beta-Ga2O3 (010) (clean surface), Si atom (in SiH3; bonded to 3 H, and to O of the surface) of reacted SiH4 (split into SiH3 (on O) and H (on Ga)), coverage 0.73 × 10¹⁴ cm⁻²
functional: HSE06 ΔSCF on r2SCAN+rVV10 geometries
remark: its lab check passed, but had no case like this; the surface is metastable, as it has a lower form; other products may be lower
core-level Si 2p3/2 binding energy (from the vacuum level of the adsorbate-free surface, calibrated to one measured line): 107.18 eV

the reaction H2* + F* → HF* + H* on Ir(211) precovered with 14.6 F per nm², 1.09 nm² cell
functional: r2SCAN+rVV10//rev-vdW-DF2
remark: not checked against measurements; the layer rearranges into a higher form than its reference, and a lower one may exist; an adsorbed state may be short-lived; the layer rearranges into a lower form than its reference; the layer has a lower arrangement that the search missed
reaction energy (each species adsorbed separately): -1.53 eV

InAl3As4 (space group P-43m), W on Al's site, an ordered alloy
functional: r²SCAN
remark: this charge state isn't settled
Bader charge of the W atom (defect charge -1): 0.74 e

adsorbate-free Cu (111) facet, intact adsorbed Si(OMe)4, coverage 1.14 × 10¹⁴ cm⁻²
functional: r2SCAN on r2SCAN+rVV10 geometries
work function with the adsorbate: 3.91 eV

amorphous In-Ga-Zn-O (In:Ga:Zn = 1:3:2), Zn atom (with a share of the trapped electrons; neighbours O at 1.94 and 1.98 Å; nearest metal Zn at 2.43 Å; 3.74 Å from the defect) at an O vacancy holding one H (charge -1; as H on metal; the missing O was bonded to 2 Ga and 2 Zn; nearest metals Ga at 1.8 Å, Zn at 2.2 Å, Ga at 2.4 Å, Zn at 3.3 Å and Ga at 3.6 Å)
functional: r²SCAN
remark: not checked against measurements; a learned potential made the glass; metals trap two of the electrons, and in HSE06 such forms are almost never as stable as charge +1; without the cell's charged background, about 0.2 eV higher per unit of positive charge; with the core hole its sign may differ
initial-state Zn 1s binding-energy shift (relative to its element's mean in the defect-free film): 1.21 eV
initial-state Zn 1s binding-energy shift (relative to the same atom without the defect): 0.90 eV

thermal ALD of CuAl2 on Al/Cu-terminated θ-CuAl2(101) from Cu(acac)2, then Al(CH3)3, then H2, doses: 10 Pa for 2 s then 100 Pa for 10 s then 100 Pa for 10 s, with 5 s purges, acac: acetylacetonate
functional: a mean-field microkinetic model on r2SCAN+rVV10//rev-vdW-DF2 (worse than guessing on published processes)
remark: this model missed its lab check; growth from the precursor alone may be false; the precursor already loosens a ligand as it lands; the model has no sink for the precursor's carbon, so any that stays limits growth; saturation is unsure, as dense layers rebuild the surface; the cycles deposit an excess of the co-reactant's metal, with solid Al2O3 favoured; the co-reactant alone keeps depositing its own metal; not yet steady
net Al growth per cycle (400 °C): 69 atoms/nm²
net Cu growth per cycle (400 °C): 0.10 atoms/nm²

reaction SiH3Cl* → SiH2Cl* + H* on Si-terminated MnP-type RhSi(011) (axes b < a < c) precovered with 15.2 F per nm², periodic surface cell of 1.58 square nanometres
functional: harmonic transition-state theory on r2SCAN+rVV10//rev-vdW-DF2
remark: the same calculation in rev-vdW-DF2 missed its lab check on clean surfaces' barriers; the layer has a lower arrangement that the search missed; the surface itself rearranges; counts from the reactant's rearranged layer; the top may be too high, as its layer is in a higher form than the reactant's; may include a further rebuilding of the surface; the layer is metastable; a lower path, on which other bonds change too, may exist; only an estimate, as no saddle converged; may be too fast, as any rise to the separated fragments isn't counted; a reactant or product has no intact minimum
log10 of the reaction probability per collision from the gas (300 °C, if the layer doesn't block it): -17.0

clean NiSi(010) slab (Miller indices referred to the Pnma cell with b shortest), surface Ni atom (bonded to 4 Si, and to Zr of the adsorbate; level with the adsorbate-free surface's top heavy atom) beside intact adsorbed ZrCp(NMe2)3, coverage 0.44 × 10¹⁴ cm⁻²
functional: r2SCAN ΔSCF on r2SCAN+rVV10 geometries
remark: its lab check passed, but had no case like this; the thin slab distorts; the surface is metastable, as it has a lower form; partly dissociated, with a bond stretched by over 18%
core-level Ni 2p3/2 binding-energy shift (relative to the substrate's own line): -0.76 eV
initial-state part of the Ni 2p3/2 shift (relative to the substrate's own line): -0.85 eV
final-state (screening) part of the Ni 2p3/2 shift (relative to the substrate's own line): 0.09 eV